Simulation summary

Compound & Symmetry & Case & Functional & E$_{surf}$ [J/m²] \\
\hline
hexagonal SrNi$_{3}$Ge$_{2}$ & P6$_{3}$/mmc, hexagonal & (10$\bar{1}$0) face, slab thickness = 3.5 Å & SevenNet-0 (machine-learned potential) & 1.41 \\
RuIr4 & I4/m & (110) surface, 8.5 Å film & MACE-MPA-0 (machine-learned potential) & 3.10 \\